Formula & Space group & System & Functional & Remark & Result & lab value \\
\hline
Ni8Al & I4/mmm & - & HSE06 & - & density of states within about 0.2 eV of the Fermi level 0.251 states/eV per atom; spin polarisation near the Fermi level -16.57 %; largest spin moment on one atom 0.820 μB & - \\
InAlTe3 & Pm-3m & - & PBEsol & doubtful & density of states within about 0.2 eV of the Fermi level 0.529 states/eV per atom & - \\
YSiGe & P6/mmm & - & r²SCAN & - & volume 20.4 Å³ per atom & - \\
Ba3Bi2N7 & I4/mmm & - & r²SCAN & - & calculated band gap 0.00 eV & - \\
cubic strontium titanium trioxide & Pm-3m & +1.5% shear deformation between [001] and [110] & LAK & - & onset of strong absorption (10 per μm) 3.215 eV; reflectance at 589 nm 17.90 %; refractive index at 589 nm 2.467; extinction coefficient at 589 nm 0.000; refractive index at 193 nm 1.641; extinction coefficient at 193 nm 0.761 & unstrained SrTiO3 (cubic, Pm-3m): refractive index 2.409 (at 589 nm, synthetic) \\
CoB & Pnma & +4.5% shear strain between [100] and [010] & r²SCAN-L & - & calculated band gap 0.00 eV & unstrained CoB (Pnma): band gap 0 eV (a metal, no gap) \\
AlHf2NbO8 & I-4m2 & - & HSE06 & - & onset of strong absorption (10 per μm) 5.677 eV; reflectance at 589 nm 10.97 %; refractive index at 589 nm 1.990; extinction coefficient at 589 nm 0.000; refractive index at 193 nm 2.525; extinction coefficient at 193 nm 0.373 & - \\
In4Ga2P3As3 & P-4m2 & - & PBEsol & - & formation energy -0.22 eV per atom & - \\
In2GaAs3 & C2/m & +2% biaxial strain in the (001) plane, other dimensions held & HSE06 & - & calculated band gap 0.00 eV & - \\
Cr3Fe5 & Cmmm & - & PBEsol & doubtful & formation energy 0.06 eV per atom & - \\
silicon monotelluride (SiTe) & Cmc21 & +0.75% axial strain in the [001] direction & TASK & doubtful & mean electron effective mass 0.54 electron masses & - \\
InGaP2 & P3m1 & biaxially strained by -0.75% in the (0001) plane & r²SCAN & - & lattice constant a 3.971 Å; lattice constant c 6.642 Å; density 4.513 g/cm³; mean distance to the nearest neighbour 2.406 Å; shortest distance from In to its first shell of neighbours 2.492 Å; longest distance from In to its first shell of neighbours 2.554 Å & - \\
Cu6Pb & R-3m & - & WC & - & density of states within about 0.2 eV of the Fermi level 0.296 states/eV per atom & - \\
C4H5N3Se & P-1 & at 1.5 GPa & HSE06+D3 & doubtful: the cell isn't fully relaxed & calculated smallest direct gap 4.535 eV & - \\
14H-carborundum & - & - & MS-PBEl & doubtful: it includes the strain energy of another functional's geometry & formation energy -0.27 eV per atom & SiC (β, cubic, F-43m): formation enthalpy -65.3 kJ/mol (298 K) \\
La2YLuO6 & Pm & - & PBEsol & - & volume 14.4 Å³ per atom & - \\
elemental sulfur (S) & C2/c & +1.5% shear deformation between [010] and [001] & r²SCAN+D3(BJ) & - & hole mass (harmonic mean over directions) 0.464 m_e; energy relative to the unstrained cell 0.206 meV/atom; shear stress 0.176 GPa & - \\
PtAu2AgIn2 & R3m & - & SevenNet-0 (machine-learned potential) & - & volume 22.1 Å³ per atom & - \\
vanadium(III) oxyfluoride (VOF) & P41212 & - & PBEsol & - & volume 10.7 Å³ per atom & - \\
Ag3PTe4 & P-43m & - & MACE-MPA-0 (machine-learned potential) & - & longitudinal speed of sound in a polycrystal 2.815 km/s; transverse speed of sound in a polycrystal 1.266 km/s; elastic Debye temperature 134.7 K & - \\
In5GaAs2Sb4 & Cm & +1% biaxial strain in the (010) plane & r²SCAN & - & volume 32.3 Å³ per atom & - \\
Sr2MgI6 & C2/m & - & r²SCAN+D3(BJ) & - & hole mass (harmonic mean over directions) 0.839 m_e; shear modulus (Hill average) 5.98 GPa; Young's modulus (Hill average) 15.44 GPa; Poisson's ratio (Hill average) 0.291 & - \\
Hf2TaV3C4 & P-3m1 & in the unit cell of Ti2TaV3C4 & r²SCAN & - & net magnetic moment 0.23 μB per atom & - \\
Ti3MnFe2 & P4/mmm & - & PBEsol & - & spin polarisation near the Fermi level -31.53 %; shear modulus (Hill average) 90.93 GPa; Young's modulus (Hill average) 237.6 GPa; elastic constant C11 378.2 GPa; elastic constant C12 123.2 GPa; elastic constant C13 111.7 GPa & - \\